Calculated properties

β-Ga$_2$O$_3$ (space group C2/m) doped with 3.2×10²¹ cm⁻³ Ta (8.33% substitution on the Ga sublattice), periodic array of neutral dopants, site beside 6 O, at the undoped r2SCAN lattice, site symmetry m, no spin-orbit coupling | r2SCAN (remark: not checked against measurements; dopant states pin the Fermi level, so the carrier count is an estimate) | rigid-band Fermi level above the CBM of the pristine host at the same electron density: 1.568 eV | density of states at the Fermi energy for a rigid-band model of the pristine host with equal electron density: 2.8e+21 per eV per cm³
AlP (F-43m) with Sn on 1.56% of the Al sites (3.8×10²⁰ cm⁻³), periodic array of neutral dopants, at the undoped r2SCAN lattice, no spin-orbit coupling | r2SCAN (remark: not checked against measurements) | Fermi level position with respect to the conduction band edge (E$_F$ − E$_c$): 0.225 eV
InGaZnO$_4$:Sc (R3m, 11.1% substitution on the Zn site, [Sc] = 1.4×10²¹ cm⁻³), crystal with Ga and Zn in separate layers, periodic array of neutral dopants, at the undoped r2SCAN lattice, no spin-orbit coupling | r2SCAN (remark: not checked against measurements) | rigid-band Fermi level above the CBM of the pristine host at the same electron density: 1.338 eV | density of states at the Fermi energy for a rigid-band model of the pristine host with equal electron density: 2.1e+21 per eV per cm³
α-Ga2O3 (R-3c) with Ge on 3.12% of the Ga sites (1.3×10²¹ cm⁻³), periodic array of neutral dopants, at the undoped r2SCAN lattice, no spin-orbit coupling | HSE06 on r2SCAN geometries (remark: not checked against measurements) | Fermi level position with respect to the conduction band edge (E$_F$ − E$_c$): 1.321 eV